First-principles data

[GGA-PBEsol] polar o-Hf0.75Zr0.25O2 with 3.12% of the cations replaced by Mg and 1.56% of the O sites left vacant as compensation, cell and ions relaxed to zero stress, single Hf23Zr8MgO63 SQS cell (remark: not checked against measurements): polycrystalline bulk modulus in the Hill approximation = 211 GPa, arithmetic mean of the Voigt and Reuss shear moduli = 104 GPa
[r2SCAN+rVV10//rev-vdW-DF2] reaction H2* → 2 H* on Co/Si-terminated CoSi(100) precovered with 13.7 Si per nm², 1.17 nm² surface supercell (remark: the same calculation in rev-vdW-DF2 missed its lab check on clean surfaces' barriers; the slab's lower magnetic state isn't used; it binds differently on the clean surface): transition-state destabilisation relative to the clean surface, both energies referenced to the gas (positive = less stable) = 0.95 eV